iridium dioxide (IrO2) (space group P42/mnm), interstitial I (I_i) diffusion, at the highest saddle for diffusion along [001], I next to 6 O and 6 Ir; r2SCAN; minimum I-O distance 2.21 Å; minimum I-Ir distance 2.49 Å; distance from I to the nearest ideal O lattice site 1.64 Å; I jump distance 1.59 Å